1. CaNbO6Sb (Cm, no. 8): DFT (r2SCAN) volume 14 Å³/atom
2. CsCl-type RhIn (Pm-3m), +0.8% biaxial strain in the (110) plane: DFT (PBEsol) theoretical band gap Eg 0.0 eV
3. AsBe2PSr (I4mm, no. 107): PBEsol on HSE06 bands+SOC directionally averaged electron mobility at 300 K 54.71 cm²/(V s), μn (⊥ c, T = 300 K) 69.67 cm²/(V s), mobility of electrons parallel to the c axis at T = 300 K 24.80 cm²/(V s), μh (300 K, directional average) 85.36 cm²/(V s), mobility of holes parallel to the basal plane at T = 300 K 114.8 cm²/(V s), hole mobility along the c axis at 300 K 26.52 cm²/(V s)
4. Au5Co (Cmmm, no. 65): r²SCAN+rVV10 (remark: not the ground state) density of states N(E) averaged over approximately EF ± 0.2 eV 0.316 states/eV per atom, spin polarization near EF -17.34 %, highest spin magnetic moment among all atomic sites 2.046 μB
5. Sn4CdSeTe4 (R3m): hybrid DFT (HSE06) theoretical band gap Eg 0.3 eV
6. CuP (Cmcm, no. 63): PET-OMAD-S (machine-learned potential) volume 15 Å³/atom
7. NiSiSr (P4/nmm, no. 129), +1% equibiaxial strain in (001): hybrid DFT (HSE06) theoretical band gap Eg 0.0 eV
8. Ge2SSe (Pmc21, no. 26): r²SCAN+rVV10 E_f -0.3 eV atom⁻¹